Calculated properties

1. WSn₃Se₈ in P3̄m1, trigonal: rVV10 DOS within ~0.4 eV of E_F 0.311 states/eV per atom
2. ordered Ta₀.₅Nb₀.₅P in Pmm2, orthorhombic, Pmm2 order with 38% unlike pairs: RPBE DOS within ~0.4 eV of E_F 0.222 states/eV per atom
3. Fe in I4/mmm, tetragonal: r²SCAN DOS within ~0.4 eV of E_F 1.138 states/eV per atom, maximum site-projected spin moment 2.282 μB [measured: Fe (γ (fcc)): ordered moment 0.7 μB (for Fe, precipitates in fcc copper, 1.5-4.6 K, neutron diffraction)]
4. ordered Hf₀.₂₅Ti₀.₇₅Si in Pmmn, orthorhombic: optB88-vdW DOS within ~0.4 eV of E_F 0.560 states/eV per atom
5. Sn₂CdO₃ in P4/nmm, tetragonal, on the lattice of Sn2ZnO3: rev-vdW-DF2 DOS within ~0.4 eV of E_F 0.207 states/eV per atom
6. orthorhombic WTe₂, -1% uniaxial strain along [010]: GGA-PBE DOS within ~0.4 eV of E_F 0.271 states/eV per atom
7. Cd₂Nb in Fddd, orthorhombic: LDA DOS within ~0.4 eV of E_F 0.634 states/eV per atom
8. In₂CuSn₃ in P6₃/mmc, hexagonal: rev-vdW-DF2 (remark: doubtful) DOS within ~0.4 eV of E_F 0.501 states/eV per atom
9. ordered W₀.₅Mo₀.₅N in P3m1, trigonal, P3m1 order with 6% unlike pairs: GGA-PBE DOS within ~0.4 eV of E_F 0.367 states/eV per atom
10. VMoSSeTe₂ in P3m1, trigonal, at 0.5 GPa: SCAN DOS within ~0.4 eV of E_F 0.201 states/eV per atom, degree of spin polarisation around E_F -22.98 %, maximum site-projected spin moment 1.006 μB
11. δ3-MoN, at 10 GPa: GGA-PBE DOS within ~0.4 eV of E_F 0.401 states/eV per atom
12. Sn5CdO6 in P4mm, at 4 GPa: PBE+D3(BJ) (remark: doubtful) DOS within ~0.4 eV of E_F 0.186 states/eV per atom